DFT results

- Ti5Ge (space group Cmmm), (100) surface, 7.8 Å film: PET-MAD-S 1.6 (machine-learned potential) surface energy 1.9 J/m²
- HfFeGe (space group P4/nmm, #129), (001) surface, 12.4-Å-thick slab: LDA (remark: doubtful: it includes the strain energy of another functional's geometry) surface energy 1.2 J/m²
- Pd2Si (space group Fm-3m, #225), (111) surface, 13.1-Å-thick slab: r²SCAN surface energy 1.0 J/m²
- MnSb2O6 (space group P-31m), (11-20) surface, 10.4 Å film: SevenNet-l3i5 (machine-learned potential) surface energy 1.2 J/m²
- IrNi5 (space group C2/m, #12), (100) surface, 15.0-Å-thick slab: HSE06 (remark: doubtful: it includes the strain energy of another functional's geometry) surface energy 1.2 J/m²
- SrPdP (space group I41md, #109), (100) surface, 8.4-Å-thick slab: LDA (remark: doubtful: it includes the strain energy of another functional's geometry) surface energy 1.3 J/m²
- CuInS2 (space group Pnma), (100) surface, 19.2 Å film: PBEsol+D3 (remark: doubtful: it includes the strain energy of another functional's geometry) surface energy 0.8 J/m²
- Sc3Ru2Ir (space group P-3m1), (10-10) surface, 7.8 Å film: vdW-DF (remark: doubtful: it includes the strain energy of another functional's geometry) surface energy 2.1 J/m²
- In2GeSTe2 (space group I4mm, #107), (110) surface, 5.9-Å-thick slab: SG4 (remark: doubtful: it includes the strain energy of another functional's geometry) surface energy 0.2 J/m²
- RhCo2Ni2Al5 (space group P4/mmm, #123), (110) surface, 6.1-Å-thick slab: MACE-MPA-0 (machine-learned potential) surface energy 1.8 J/m²
- Mg4Sc5Ni (space group P4/mmm), (110) surface, 9.0 Å film: r2SCAN+rVV10 (remark: doubtful: it includes the strain energy of another functional's geometry) surface energy 1.3 J/m²
- L21 ScPd2In, (110) surface, 6.9-Å-thick slab: WC (remark: doubtful: it includes the strain energy of another functional's geometry) surface energy 1.4 J/m²
- CsKSiH6 (space group F-43m, #216), (110) surface, 5.7-Å-thick slab: r²SCAN surface energy 0.2 J/m²
- Co2Pd3 (space group R-3m, #166), (10-11) surface, 9.2-Å-thick slab: SevenNet-l3i5 (machine-learned potential) surface energy 1.3 J/m²
- CoPt4 (space group I4/m, #87), (110) surface, 12.9-Å-thick slab: PBEsol surface energy 2.6 J/m²
- LiO2 (space group Pbca), (001) surface, 11.0 Å film: LDA (remark: doubtful: it includes the strain energy of another functional's geometry) surface energy 0.5 J/m²
- La3AuAl3Si2 (space group P-62m, #189), (10-10) surface, 18.7-Å-thick slab: HSE06 (remark: doubtful: it includes the strain energy of another functional's geometry) surface energy 0.9 J/m²
- LaPtAl (space group Pnma, #62), (001) surface, 3.9-Å-thick slab: MS-PBEl (remark: doubtful: it includes the strain energy of another functional's geometry) surface energy 0.9 J/m²
- RhAu2Zn3 (space group P4/mmm, #123), (110) surface, 8.6-Å-thick slab: PBEsol surface energy 1.3 J/m²
- LaAu3Al3 (space group Pmmn), (100) surface, 8.8 Å film: PET-OMat-S (machine-learned potential) surface energy 1.0 J/m²
- Fe2Al3 (space group I4/mmm, #139), (001) surface, 21.4-Å-thick slab: PBEsol surface energy 1.3 J/m²
- AgInGeO4 (space group I-4, #82), (100) surface, 5.4-Å-thick slab: PBEsol surface energy 0.7 J/m²
- Sn2HgBi2 (space group P-1), (001) surface, 23.0 Å film: HSE06 (remark: doubtful: it includes the strain energy of another functional's geometry) surface energy 0.4 J/m²
- ordered SnS0.5Te0.5 (space group Pmc21, #26), (010) surface, 4.6-Å-thick slab: PBEsol (remark: doubtful: the cells may differ in a second way, such as a distortion that only some of them made, so their differences needn't come from the stated change) surface energy 0.2 J/m²